{"formula": "Ba2ZnS3", "sg": "Pnma", "xc": "a learned potential, on slabs that it relaxed and DFT didn't", "weighted surface energy ⟨γ⟩ from the Wulff construction (slabs optimised with an ML potential, not with DFT) [J/m²]": 0.61, "surface area share of the dominant form in the equilibrium morphology (slabs relaxed by ML potential, not DFT) [%]": 44, "Wulff shape flatness (MLIP-relaxed slabs, no DFT relaxation)": 1.02, "Wulff shape elongation (MLIP-relaxed slabs, no DFT relaxation)": 1.33, "sphericity Ψ of the Wulff construction from slabs optimized with a machine-learned interatomic potential and not with DFT": 0.90}
{"formula": "Ba₃US₇", "sg": "Imm2, No. 44", "xc": "r2SCAN meta-GGA", "E_form [eV/atom]": -1.89}
{"formula": "rock-salt TiC(100) slab", "xc": "r2SCAN meta-GGA", "r2SCAN-calculated energy of nondissociative adsorption of NH₃ [eV]": -0.72}
{"formula": "V₂SiO₅", "sg": "P1̄, No. 2", "xc": "HSE06 hybrid DFT", "remark": "the magnetic order is undecided", "maximum on-site magnetic moment [μ_B]": 1.53, "μ0M [T]": 0.00, "energetic preference for ferromagnetism over the lowest-lying alternative ordering [meV per magnetic atom]": -41}